First-principles data

Compound & Case & Functional & Remark & E_B(Si 2p) − E_B(Si 2p, perfect crystal) [eV] \\
\hline
elemental silicon & Bi at a substitutional site adjacent to interstitial F (Bi_Si–F_i), charge 0, atom: Si with 1 F at 1.73 Å, 3 Si at 2.36 Å and 1 Bi at 2.75 Å, 1.7 Å from the defect & HSE06 ΔSCF on r2SCAN geometries & such values missed their lab check; one k-point can split like atoms by about 0.3 eV; the frozen core may make Si's shifts 10 to 20% too large & 0.63 \\